- low-cristobalite SiO2(101) carrying 4.9 single (Q³) SiOH groups per 100 Å², reaction O-Si(SiCl3)Cl2* + H2 → O-SiH(SiCl3)Cl* + HCl (co-reactant's ligand exchange; following O-H* + Si2Cl6 → O-Si(SiCl3)Cl2* + HCl; the grafted Si is bonded to one O of the surface; SiCl3 = trichlorosilyl), cell area 1.63 nm²: r2SCAN+rVV10 vacuum-aligned highest occupied eigenvalue of the slab in the final state without any gas-phase product -7.43 eV, E_LUMO of the reacted slab vs. vacuum (any gas-phase product removed) -1.70 eV, difference in surface-normal dipole per cell, reacted surface without any gaseous product minus the step's starting surface (positive towards the vacuum) 0.04 e Å